Within DFT-r2SCAN, ordered InP0.875As0.125 (space group Cm) is found to have an average electron effective mass of 0.07 m_e.
Within DFT-r2SCAN, forsterite (magnesium orthosilicate) (space group Pnma) (+0.75% uniaxial strain along [100]) is found to have an average electron effective mass of 0.42 m_e.
Within AM05, AgCu3O2 (space group R-3m) is found to have an average electron effective mass of 0.84 m_e.
Hf2GeSiO8 (space group I-4m2) (on the lattice of Hf2SnSiO8) was studied in DFT-r2SCAN, where its average electron effective mass equals 0.55 m_e.
CsCdClI2 (space group Pmmm) was studied in DFT-PBE (remark: doubtful), where its average electron effective mass equals 0.26 m_e.
Within DFT (LDA), ordered Mg0.125Zn0.875O (space group Pm) is found to have an average electron effective mass of 0.18 m_e.
Within PW91, Sb2ScAlO6 (space group C2/m) is found to have an average electron effective mass of 0.22 m_e.
Within DFT (LDA), ordered Mg0.375Zn0.625O (space group Cm) (-1.5% biaxial strain in the (100) plane) is found to have an average electron effective mass of 0.22 m_e.
Within GLLB-SC, In4SeS3 (space group P-3m1) is found to have an average electron effective mass of 0.17 m_e.
ScGaAl2N4 (space group P-42m) (+2.25% shear strain between [001] and [100]) was studied in DFT-PBE, where its average electron effective mass equals 0.31 m_e.
Within DFT-PBEsol, lithium niobate (space group C2/m) (+0.8% uniaxial strain along [100]) (remark: doubtful) is found to have an average electron effective mass of 2.41 m_e.
WMo3S6Se2 (space group Pm) (-1% uniaxial strain along [010]) was studied in GFN1-xTB (tight binding) (remark: doubtful: it relaxed to a cell whose proportions differ from the given one's by over 8%), where its average electron effective mass equals 0.93 m_e.